Simulation summary

| compound | space group | functional | net magnetization [μ_B/atom] |
|---|---|---|---|
| Tc$_3$N | P6$_3$/mmc, #194 | DFT (r2SCAN) | 0.0 |